Calculated properties

PBEsol run on monoclinic Al2Ga3InAs2Sb4 (space group C2) (remark: doubtful: the cell and its end members may not have kept one structure) finished: mixing enthalpy with respect to F222 In2AlAsSb2 and F222 Ga2AlAsSb2 = 3.931 meV per atom
MACE-MPA-0 (machine-learned potential) run on InGaAlAsSb2 (space group C222) (remark: doubtful: the cell and its end members may not have kept one structure) finished: mixing enthalpy with respect to F222 In2AlAsSb2 and F222 Ga2AlAsSb2 = 9.124 meV per atom